Simulation summary

Within r2SCAN+rVV10, C12H10Li2N4O10 [P21/m] is found to have a m_e* of 4.60 m_e.
Sc6SnP2S3 [C2/m] was studied in r²SCAN, where its n(Sc 3d) per atom summed over filled states equals 1.9, its occupied Sc 3d band center relative to the Fermi level equals -3.18 eV, its n(Sn 5s) per atom summed over filled states equals 1.4, its occupied Sn 5s band center relative to the Fermi level equals -7.71 eV, its n(Sn 5p) per atom summed over filled states equals 3.2 and its occupied Sn 5p band center relative to the Fermi level equals -2.06 eV.
Within r²SCAN, Ag7Hf6F31 [R-3] is found to have a single-crystal elastic constant C11 of 148 GPa, a single-crystal elastic constant C12 of 84.0 GPa, a single-crystal elastic constant C13 of 65.1 GPa, a single-crystal elastic constant C33 of 117 GPa, a single-crystal elastic constant C44 of 24.5 GPa and a single-crystal elastic constant C14 of -0.8 GPa.
CaAuZnAl2 [I4mm] was studied in r²SCAN, where its reflectivity for light of wavelength 450 nm equals 58 %, its reflectivity for light of wavelength 550 nm equals 61 %, its reflectivity for light of wavelength 633 nm equals 60 % and its reflectivity for light of wavelength 650 nm equals 60 %.
ordered ZrBr1.5Cl1.5 [P-62m] was studied in r2SCAN+rVV10, where its heat of formation equals -1.8 eV per atom.
Within r²SCAN, YAg [Pnma] is found to have a volume-normalised absorption cross-section of a small spherical particle in water over 400–700 nm of 26 μm²/μm³ and a volume-normalised absorption cross-section of a small spherical particle in water over 700–1350 nm of 7.1 μm²/μm³.
Within r²SCAN, Ni4PdPt4 [I4/mmm] is found to have a heat of formation of -0.1 eV per atom.
Within r²SCAN, TiTa2Ir [P42/mmc] is found to have a heat of formation of -0.6 eV per atom.
Pb3Mn3(TeO6)(PO4)2 [P321] was studied in r2SCAN+U, where its n(P 3p) per atom summed over filled states equals 1.1, its mean energy of the filled phosphorus 3p states measured from the valence band edge equals -6.05 eV, its n(Te 5s) per atom summed over filled states equals 0.7, its mean energy of the filled tellurium 5s states measured from the valence band edge equals -10.46 eV, its n(Te 5p) per atom summed over filled states equals 1.2 and its mean energy of the filled tellurium 5p states measured from the valence band edge equals -6.38 eV.
NiMnFeS3 [P21/m] was studied in r2SCAN+rVV10, where its nickel 3d density of states at the Fermi energy per eV per nickel atom equals 0.17, its manganese 3d density of states at the Fermi energy per eV per manganese atom equals 0.026, its iron 3d density of states at the Fermi energy per eV per iron atom equals 0.29 and its sulfur 3p density of states at the Fermi energy per eV per sulfur atom equals 0.060.
ScPd4Ag3 [I4/mmm] was studied in r²SCAN, where its unscreened plasma energy of the conduction electrons equals 3.94 eV, its smallest eigenvalue of the unscreened plasma frequency tensor equals 3.83 eV, its localised surface plasmon Q factor (−ε_1/ε_2) for 633 nm light equals 0.17, its solar-weighted absorptance of an optically thick sample equals 39 %, its light transmittance τ_v of a 10 nm layer equals 20 % and its width of the hyperbolic region equals 0.00 eV.
Mn3VS8 [P63mc] was studied in r²SCAN, where its avg. Bader charge (Mn) equals 1.33 e, its avg. Bader charge (V) equals 1.60 e and its avg. Bader charge (S) equals -0.70 e.
Within r²SCAN, La3CuSnS7 [P63] is found to have an electron effective mass in the ab plane of 2.3 m_e and an electron mass parallel to the c-axis of 0.61 m_e.
Mg2CrV3O8 [R-3] was studied in r2SCAN+U, where its electron effective mass in the ab plane equals 10 m_e and its electron mass parallel to the c-axis equals 11 m_e.
Cs3Y3PuSe8 [R-3m] was studied in r2SCAN+rVV10, where its avg. Bader charge (Cs) equals 0.79 e, its avg. Bader charge (Y) equals 1.97 e, its avg. Bader charge (Pu) equals 1.84 e and its avg. Bader charge (Se) equals -1.27 e.
Ag2BO2F [Cmcm] was studied in r²SCAN, where its m_e*[100] equals 0.62 m_e, its effective electron mass in the b direction equals 0.62 m_e and its electron mass parallel to the c-axis equals 1.4 m_e.
Li2CaPuS4 [I-4m2] was studied in r²SCAN, where its electric field gradient V_zz at Ca equals 0.74 ×10²¹ V/m², its asymmetry parameter of the electric field gradient at Ca equals 0.35, its absolute value of the nuclear quadrupole coupling constant of calcium equals 0.734 MHz and its Ca NQR frequency ν_NQR (highest line) equals 0.155 MHz.
Within r²SCAN, Sr3LaCu4O8 [Pmc21] is found to have a spacing between the uppermost valence band and the next one of like spin of 0.01 eV.
Rb8Ga5H15 [Fd-3] was studied in r²SCAN, where its avg. Bader charge (Rb) equals 0.81 e, its avg. Bader charge (Ga) equals 0.42 e and its avg. Bader charge (H) equals -0.57 e.
Within r2SCAN+rVV10, BaIn2Bi [P4/mmm] is found to have a heat of formation of -0.5 eV per atom.
Within r²SCAN, TaNi7Pt4 [P-1] is found to have a ρλ figure of merit along the worst transport axis of 14.4 ×10⁻¹⁶ Ω m² and a degree of spin polarization of the current of 22 %.
Ag2ZrF8 [P-3m1] was studied in r²SCAN, where its NN Zr–F separation equals 2.01 Å and its NN Ag–F separation equals 2.07 Å.
Within r²SCAN, YTiAsO [P4/nmm] is found to have an electronic density of states at the Fermi level N(E_F) of 0.47 per eV per atom.
Pb3SnTe4 [P4/mmm] was studied in r2SCAN+rVV10, where its n(Te 5s) per atom summed over filled states equals 1.8, its mean energy of the filled tellurium 5s states measured from the valence band edge equals -11.24 eV, its n(Te 5p) per atom summed over filled states equals 4.4 and its mean energy of the filled tellurium 5p states measured from the valence band edge equals -2.60 eV.